Computed values

Formula, Space group, Case, Functional, E_form [eV]
Cu3Mg2SbO6, R-3c, "neutral O vacancy, O-rich", r2SCAN meta-GGA, 4.23